Computed values

compound; space group; case; method; remark; result
rhombohedral GaAuMgSr; R3m, rhombohedral; -; HSE06; -; volume 26.0 Å³ per atom
Nb5Mo; P4/mmm; -; BLYP; -; volume 18.4 Å³ per atom
tetragonal CdSb2; I4122, tetragonal; (110) plane strained biaxially by -0.75%; r²SCAN; without LO-TO splitting; highest zone-center phonon 179 cm⁻¹
trigonal CdYCsBr6; P312, trigonal; -; vdW-DF3-opt2; doubtful: it relaxed to a cell whose proportions differ from the given one's by over 8%; formation energy -1.80 eV per atom